With DD-RSH-CAM, we obtain for a Ru-on-Hf substitution (Ru_Hf) in 1T-HfS2 a zero-phonon transition energy for electron capture by the q = 0 defect of 1.30 eV, a relaxation energy for electron capture in charge state 0 of 0.33 eV, a mean phonon energy ħω for electron capture at q = 0 of 33 meV, a lower bound on the HR factor for electron capture at charge 0 of 10.1, a classical barrier height E_b for radiationless electron capture at defect charge 0 of 0.71 eV and a luminescence band maximum for radiative capture of an electron by the defect with charge 0 of 0.97 eV.
Calculations on a Mo-on-Ga substitution (Mo_Ga) in Al7GaN8 (Cm, #8) (ordered phase of the alloy) with r2SCAN with HSE06 band edges yield a zero-phonon transition energy for electron capture by the q = +2 defect of 3.49 eV, a relaxation energy for electron capture in charge state +2 of 0.64 eV, a mean phonon energy ħω for electron capture at q = +2 of 92 meV, a lower bound on the HR factor for electron capture at charge +2 of 6.9, a classical barrier height E_b for radiationless electron capture at defect charge +2 of 3.21 eV and an emission FWHM at 300 K for electron capture in charge state +2 of 0.59 eV.
With HSE, we obtain for a H-on-O substitution (H_O) in ferroelectric LiNbO3 (remark: this method missed its lab check on levels) a ZPL energy for hole capture by the 0 charge state of 4.38 eV, a reorganization energy for hole capture by the q = 0 defect of 1.09 eV, an average phonon energy for hole capture in charge state 0 of 88 meV, a Huang–Rhys factor (lower bound) for hole capture in the 0 charge state of 12.3, a classical barrier ΔE_b for non-radiative hole capture in the 0 charge state of 2.49 eV and a peak emission energy E_em for hole capture at charge 0 (if radiative) of 3.29 eV.
With HSE, we obtain for a Ti-on-Ga substitution (Ti_Ga) in CuAu-ordered AlAs2Ga (P-4m2, #115) (ordered phase of the alloy) (remark: this method missed its lab check on levels) a zero-phonon transition energy for electron capture by the q = +1 defect of 1.39 eV, a relaxation energy for electron capture in charge state +1 of 0.15 eV, a mean phonon energy ħω for electron capture at q = +1 of 32 meV, a lower bound on the HR factor for electron capture at charge +1 of 4.6, a classical barrier height E_b for radiationless electron capture at defect charge +1 of 2.57 eV and a luminescence band maximum for radiative capture of an electron by the defect with charge +1 of 1.24 eV.